Computed values

Formula; Space group; Case; Theory; Remark; Trap level Et − Ev (0/2+) [eV]
Aurivillius-phase Ta2Bi2SrO9; Cmc2_1, no. 36; substitutional platinum on the strontium site (PtSr); G0W0 from r2SCAN + r2SCAN relaxation energies; "spin-orbit coupling matters here, and is left out; less sure for a partly filled d or f shell; the host's gap is unsure; a doubtful quasiparticle; not converged with the cell's size; not checked against measurements"; 1.46